DFT results

According to HSE06, ordered Sn₀.₅Ge₀.₅S₂ (space group Pc) (remark: doubtful: it includes the strain energy of another functional's geometry) has an alloy formation enthalpy from the Pna21 parent compounds SnS₂ and GeS₂ of -5.073 meV per atom.